Calculated properties

## As at the Σ11 (332)[1-10] symmetric tilt grain boundary in bcc Mo, one solute atom per 0.93 nm²
RPBE results
remark: only its sign in r2SCAN was checked against measurements
Δ(2γ_int) per solute atom in the Rice-Wang model, solute at its most stable site on either fracture surface (negative = embrittling): -1.97 eV

## P substituted for Mo at the coincidence interface of tetragonal MoSi2(110) and the Ru(0001) surface, one solute atom per 1.24 nm², matched at 7:19 surface cells, rotated by 4.2°, Ru strained by 1.6% and 1.3%
r²SCAN results
remark: this method missed its lab check; an idealized interface, with no sites tried inside the Ru; the conductor would break within itself first
Rice-Wang change in work of separation per solute atom, solute on the MoSi2 fracture surface (negative if embrittling): -1.16 eV
change in Griffith work of interfacial separation due to the solute, per unit area, solute on the MoSi2 free surface after cleavage: -0.15 J/m²

## Mo replacing Ni at the Σ5 (310) symmetric tilt boundary about [001] in fluorite-structured NiSi2, one solute atom per 0.92 nm²
GGA-PBEsol results
remark: not checked against measurements; may depend strongly on the coverage; the fracture surfaces are metastable; the cut leaves faces that lie above the crystal's plain ones
free-surface minus interface segregation energy per solute atom (Rice-Wang, negative = embrittling), with the solute at its as-cleaved surface site: 0.43 eV

## Al substituting for Mo at the coincidence interface of tetragonal MoSi2(110) with Si-terminated 3C-SiC(111), one solute atom per 0.71 nm², matched at 4:9 surface cells, rotated by 0.1°, SiC strained by -2% and -2.3%
GGA-PBEsol results
remark: the same calculation in r2SCAN missed its lab check; an idealized interface, with no sites tried inside the SiC
Rice-Wang change in work of separation per solute atom, solute on the MoSi2 fracture surface (negative if embrittling): -1.01 eV

## (101) twin boundary of MnP-structure NiSi doped with N on an interstitial site, one solute atom per 1.01 nm²
RPBE results
remark: not checked against measurements; the fracture surfaces are metastable
Δ(2γ_int) per solute atom in the Rice-Wang model, solute at its most stable site on either fracture surface (negative = embrittling): -0.76 eV

## Zn substituting for Al at the (211) twin boundary in θ-CuAl2, one solute atom per 0.74 nm²
RPBE results
remark: not checked against measurements
Δ(2γ_int) per solute atom in the Rice-Wang model, solute at its most stable site on either fracture surface (negative = embrittling): -0.26 eV

## Ti-for-Si substitution at the CSL interface of tetragonal WSi2(110) and TiN(111) (N-terminated), one solute atom per 0.71 nm², matched at 4:9 surface cells, rotated by 0.2°, TiN strained by 1.2% and 0.4%
GGA-PBEsol results
remark: the same calculation in r2SCAN missed its lab check; an idealized interface, with no sites tried inside the TiN; the fracture surfaces are metastable
Rice-Wang change in work of separation per solute atom, solute on the TiN fracture surface (negative if embrittling): -0.91 eV

## Hf segregant at the Σ11 (113)[1-10] STGB in fcc Ir, one solute atom per 0.86 nm²
GGA-PBEsol results
remark: only its sign in r2SCAN was checked against measurements
Δ(2γ_int) per solute atom in the Rice-Wang model, solute at its most stable site on either fracture surface (negative = embrittling): -0.04 eV